Computed values

TbAgPb (space group P6_3mc) | r²SCAN | mean interband ε2 from 800 to 2500 nm: 16
NbRh2Pd (space group P4/mmm) | r²SCAN | mean interband ε2 from 800 to 2500 nm: 36